Simulation summary

near-interfacial V_O in an amorphous Al2O3/In3GaZn2O8 bilayer, both layers amorphous, interface 2, depth 4.2 Å into a-In3GaZn2O8, 3 indium neighbors; HISS (remark: one site in one model; a metastable level in HSE06; the glass itself may hold the carrier; the same calculation in HSE06 missed its lab check); ε(+1/0) − E_VBM, a-In3GaZn2O8: 2.49 eV
O monovacancy next to 2 Al substituted for 2 Hf near the interface of amorphous In3GaZn2O8 capped with amorphous HfO2, a-HfO2 side of interface 1, d = 0.1 Å; TASK (remark: one site in one model; one charge is only metastable; a nearby site is lower; a lower state of another sort isn't counted; includes a wider rearrangement of the stack; the same calculation in HSE06 missed its lab check); ε(+2/0) − E_VBM, a-In3GaZn2O8: -0.05 eV